When an O atom (bonded to 4 Zn at 1.94 to 2.00 Å) (the lower in coupling of 2 such) in amorphous GaZnO_x (Ga/Zn = 1/2) (defect-free, quenched sample 2) is calculated with LAK on r2SCAN geometries (remark: such values missed their lab check; a learned potential made the glass), the ¹⁷O NMR quadrupolar coupling parameter C_Q is -2.15 MHz.
When an O atom (bonded to 1 Ga and 3 Zn; 2.89 Å from the defect) at an O vacancy holding one H (charge -1; as H on metal; the missing O was bonded to 1 In, 1 Ga and 1 Zn; nearest metals Zn at 1.8 Å, In at 2.4 Å, Ga at 2.8 Å, In at 2.9 Å and Zn at 3.0 Å) in a-InGaZnO₄ at a low density of 5.53 g/cm³ is calculated with LAK on r2SCAN geometries (remark: such values missed their lab check; a learned potential made the glass; metals trap two of the electrons, and in HSE06 such forms are almost never as stable as charge +1; includes a lasting rearrangement of the glass; the sign means little, as η is near 1), the ¹⁷O NMR quadrupolar coupling parameter C_Q is -1.89 MHz.
When an O atom (bonded to 3 Ga; 2.94 Å from the defect) at an O vacancy (charge 0; the missing O was bonded to 3 Ga; nearest metals Ga at 1.5 Å, Ga at 1.6 Å, Ga at 2.5 Å, Ga at 3.3 Å and Ga at 3.3 Å) in amorphous Ga₂O₃ is calculated with DFT-r2SCAN (remark: such values missed their lab check; a learned potential made the glass), the ¹⁷O NMR quadrupolar coupling parameter C_Q is 6.38 MHz and the electric field gradient asymmetry parameter is 0.07.
We ran LAK on r2SCAN geometries on an O atom (neighbours Ga at 1.81 Å (which has 4 O), In at 2.06 Å (5 O), In at 2.37 Å (6 O); 2.35 Å from the defect) at interstitial H (charge -1; as H on metal; nearest metals In at 1.8 Å, In at 2.0 Å, Ga at 2.8 Å, In at 3.0 Å and Ga at 3.1 Å) in amorphous InGaO_x (In/Ga = 3/1) (remark: such values missed their lab check; a learned potential made the glass; usually not the lowest form at this charge) and found that its ¹⁷O NMR quadrupolar coupling parameter C_Q is 4.50 MHz and its electric field gradient asymmetry parameter is 0.76.
We ran LAK on r2SCAN geometries on an O atom (bonded to 2 In and 2 Zn; 3.15 Å from the defect) at interstitial H (charge +1; as a hydroxyl; nearest metals Zn at 2.4 Å, In at 2.7 Å, In at 2.7 Å, In at 2.7 Å and Ga at 3.4 Å) in amorphous In-Ga-Zn oxide (In:Ga:Zn = 3:1:2) (remark: such values missed their lab check; a learned potential made the glass) and found that its ¹⁷O NMR quadrupolar coupling parameter C_Q is -1.42 MHz.
When an O atom (bonded to 2 Ga and 1 Zn; 1.76 Å from the defect) at interstitial H (charge -1; as a hydroxyl; nearest metals Zn at 2.5 Å, Zn at 2.5 Å, Zn at 2.6 Å, Zn at 2.8 Å and Zn at 3.0 Å) in a-InGaZnO (In:Ga:Zn = 1:3:6) is calculated with HSE06 on r2SCAN geometries (remark: such values missed their lab check; a learned potential made the glass; it may ionize in a larger cell; metals trap two of the electrons, and in HSE06 such forms are almost never as stable as charge +1), the ¹⁷O NMR quadrupolar coupling parameter C_Q is 3.66 MHz.
When an O atom (bonded to 2 In and 2 Zn; 2.80 Å from the defect) (the lower in coupling of 2 such) at an O vacancy (charge +2; the missing O was bonded to 1 Ga and 3 Zn; nearest metals Ga at 1.8 Å, Zn at 2.0 Å, Zn at 2.2 Å, Zn at 2.7 Å and In at 3.6 Å) in amorphous In-Ga-Zn oxide (In:Ga:Zn = 2:1:2) is calculated with LAK on r2SCAN geometries (remark: such values missed their lab check; a learned potential made the glass), the ¹⁷O NMR quadrupolar coupling parameter C_Q is 1.27 MHz.
When an O atom (bonded to 4 In; 2.95 Å from the defect) at interstitial H (charge +1; as a hydroxyl; nearest metals In at 2.7 Å, In at 2.7 Å, In at 2.8 Å, In at 3.2 Å and Ga at 3.4 Å) in a-InGaZnO (In:Ga:Zn = 2:1:1) is calculated with HSE06 on r2SCAN geometries (remark: such values missed their lab check; a learned potential made the glass), the ¹⁷O NMR quadrupolar coupling parameter C_Q is -1.78 MHz.
When an O atom (bonded to 1 Ga and 3 Zn; 3.00 Å from the defect) at an O vacancy holding one H (charge +1; as H on metal; the missing O was bonded to 1 In, 1 Ga and 2 Zn; nearest metals Ga at 1.7 Å, Zn at 2.1 Å, Zn at 2.3 Å, In at 2.8 Å and Ga at 3.5 Å) in a-InGaZnO (In:Ga:Zn = 1:3:2) is calculated with DFT-r2SCAN (remark: such values missed their lab check; a learned potential made the glass), the ¹⁷O NMR quadrupolar coupling parameter C_Q is 2.83 MHz and the electric field gradient asymmetry parameter is 0.52.
When an O atom (bonded to 1 In, 1 Ga and 1 Zn; 3.49 Å from the defect) at interstitial H (charge -1; as a hydroxyl; nearest metals Ga at 2.5 Å, Ga at 2.6 Å, Zn at 2.6 Å, In at 2.8 Å and Ga at 2.8 Å) in a-InGaZnO (In:Ga:Zn = 1:2:1) is calculated with LAK on r2SCAN geometries (remark: such values missed their lab check; a learned potential made the glass; it may ionize in a larger cell; metals trap two of the electrons, and in HSE06 such forms are almost never as stable as charge +1), the ¹⁷O NMR quadrupolar coupling parameter C_Q is 5.00 MHz.
We ran DFT-r2SCAN on an O atom (bonded to 2 Ga and 1 Zn; 3.09 Å from the defect) at an O vacancy (charge 0; the missing O was bonded to 2 Ga and 1 Zn; nearest metals Zn at 1.6 Å, Ga at 1.6 Å, Ga at 2.7 Å, Zn at 3.7 Å and Ga at 3.7 Å) in amorphous GaZnO_x (Ga/Zn = 1/1) (remark: such values missed their lab check; a learned potential made the glass) and found that its ¹⁷O NMR quadrupolar coupling parameter C_Q is 4.18 MHz and its electric field gradient asymmetry parameter is 0.53.
When an O atom (bonded to 2 In and 2 Zn; 2.56 Å from the defect) at an O vacancy holding two H (charge +2; as one H on metal and a hydroxyl; the missing O was bonded to 4 In; nearest metals In at 1.9 Å, In at 2.2 Å, In at 2.3 Å, In at 2.3 Å and Zn at 3.5 Å) in amorphous InZnO_x (In/Zn = 1/1) is calculated with HSE06 on r2SCAN geometries (remark: such values missed their lab check; a learned potential made the glass), the ¹⁷O NMR quadrupolar coupling parameter C_Q is -2.21 MHz.
We ran DFT-r2SCAN on an O atom (bonded to 4 Zn; 3.11 Å from the defect) at an O vacancy (charge +2; the missing O was bonded to 2 In and 2 Zn; nearest metals In at 1.6 Å, Zn at 2.8 Å, In at 2.8 Å, Zn at 3.2 Å and Zn at 3.2 Å) in amorphous InZnO_x (In/Zn = 1/3) (remark: such values missed their lab check; a learned potential made the glass; includes a lasting rearrangement of the glass) and found that its ¹⁷O NMR quadrupolar coupling parameter C_Q is 3.17 MHz and its electric field gradient asymmetry parameter is 0.74.
When an O atom (bonded to 2 In and 1 Ga at 1.84 to 2.18 Å) (the higher in coupling of 2 such) in amorphous InGaO_x (In/Ga = 1/1) (defect-free, quenched sample 3) is calculated with HSE06 on r2SCAN geometries (remark: such values missed their lab check; a learned potential made the glass; the sign means little, as η is near 1), the ¹⁷O NMR quadrupolar coupling parameter C_Q is 4.86 MHz.
We ran DFT-r2SCAN on an O atom (bonded to 1 Ga and 2 Zn; 3.22 Å from the defect) at interstitial H (charge +1; as a hydroxyl; nearest metals Ga at 2.4 Å, Ga at 2.6 Å, In at 2.8 Å, Zn at 3.1 Å and In at 3.3 Å) in a-InGaZnO (In:Ga:Zn = 1:1:2) (remark: such values missed their lab check; a learned potential made the glass) and found that its ¹⁷O NMR quadrupolar coupling parameter C_Q is 4.43 MHz and its electric field gradient asymmetry parameter is 0.12.
When an O atom (neighbours Zn at 1.95 Å (which has 4 O), Zn at 1.96 Å (5 O), In at 2.13 Å (5 O); 2.34 Å from the defect) at interstitial H (charge -1; as H on metal; nearest metals Zn at 1.7 Å, Zn at 1.8 Å, Zn at 2.2 Å, Zn at 2.7 Å and Zn at 2.9 Å) in a-InGaZnO (In:Ga:Zn = 1:1:4) is calculated with LAK on r2SCAN geometries (remark: such values missed their lab check; a learned potential made the glass; usually not the lowest form at this charge), the ¹⁷O NMR quadrupolar coupling parameter C_Q is 2.36 MHz and the electric field gradient asymmetry parameter is 0.47.
When an O atom (bonded to 3 In at 2.07 to 2.14 Å) in amorphous In-Ga-Zn oxide (In:Ga:Zn = 4:1:1) (defect-free, quenched sample 3) is calculated with r2SCAN with semicore states (remark: such values missed their lab check; a learned potential made the glass), the ¹⁷O NMR quadrupolar coupling parameter C_Q is 2.73 MHz.
When an O atom (bonded to 1 In and 2 Zn; 3.48 Å from the defect) at an O vacancy holding two H (charge +2; as one H on metal and a hydroxyl; the missing O was bonded to 3 In; nearest metals In at 2.0 Å, In at 2.2 Å, In at 2.2 Å, Ga at 3.0 Å and Zn at 3.1 Å) in a-InGaZnO (In:Ga:Zn = 4:2:3) is calculated with LAK on r2SCAN geometries (remark: such values missed their lab check; a learned potential made the glass), the ¹⁷O NMR quadrupolar coupling parameter C_Q is 4.12 MHz.
When an O atom (bonded to 1 In and 2 Ga; 2.86 Å from the defect) at an O vacancy holding one H (charge -1; as H on metal; the missing O was bonded to 2 In, 1 Ga and 1 Zn; nearest metals In at 1.5 Å, In at 1.8 Å, In at 2.6 Å, In at 2.8 Å and Ga at 3.4 Å) in a-InGaZnO (In:Ga:Zn = 2:3:1) is calculated with DFT-r2SCAN (remark: such values missed their lab check; a learned potential made the glass; metals trap two of the electrons, and in HSE06 such forms are almost never as stable as charge +1), the ¹⁷O NMR quadrupolar coupling parameter C_Q is 4.60 MHz and the electric field gradient asymmetry parameter is 0.37.
When an O atom (bonded to 2 In and 2 Zn; 3.39 Å from the defect) at interstitial H (charge -1; as H on metal; nearest metals Zn at 1.7 Å, In at 2.0 Å, Zn at 3.0 Å, In at 3.0 Å and Zn at 3.5 Å) in a-InGaZnO (In:Ga:Zn = 2:1:3) is calculated with DFT-r2SCAN (remark: such values missed their lab check; a learned potential made the glass; usually not the lowest form at this charge), the ¹⁷O NMR quadrupolar coupling parameter C_Q is 2.62 MHz and the electric field gradient asymmetry parameter is 0.30.
We ran HSE06 on r2SCAN geometries on an O atom (bonded to 1 In and 3 Zn; 2.41 Å from the defect) at interstitial H (charge +1; as a hydroxyl; nearest metals Zn at 2.2 Å, Zn at 2.3 Å, Zn at 2.4 Å, In at 2.8 Å and In at 2.9 Å) in a-InGaZnO (In:Ga:Zn = 5:1:6) (remark: such values missed their lab check; a learned potential made the glass; the sign means little, as η is near 1) and found that its ¹⁷O NMR quadrupolar coupling parameter C_Q is 1.70 MHz.
We ran DFT-r2SCAN on an O atom (bonded to 1 In and 3 Ga at 1.95 to 2.06 Å) in a-InGaZnO (In:Ga:Zn = 2:2:1) (defect-free, quenched sample 5) (remark: such values missed their lab check; a learned potential made the glass) and found that its ¹⁷O NMR quadrupolar coupling parameter C_Q is 2.25 MHz and its electric field gradient asymmetry parameter is 0.45.
We ran HSE06 on r2SCAN geometries on an O atom (bonded to 4 In; 3.55 Å from the defect) at an O vacancy holding one H (charge +1; as H on metal; the missing O was bonded to 3 In; nearest metals In at 2.0 Å, In at 2.2 Å, In at 2.5 Å, In at 3.2 Å and In at 3.7 Å) in amorphous In2O3 (remark: such values missed their lab check; a learned potential made the glass) and found that its ¹⁷O NMR quadrupolar coupling parameter C_Q is 2.56 MHz.
When an O atom (bonded to 4 In; 3.57 Å from the defect) at interstitial H (charge -1; as H on metal; nearest metals In at 1.9 Å, In at 2.0 Å, In at 2.2 Å, In at 3.2 Å and Zn at 3.3 Å) in amorphous InZnO_x (In/Zn = 5/1) is calculated with LAK on r2SCAN geometries (remark: such values missed their lab check; a learned potential made the glass; usually not the lowest form at this charge), the ¹⁷O NMR quadrupolar coupling parameter C_Q is 2.50 MHz.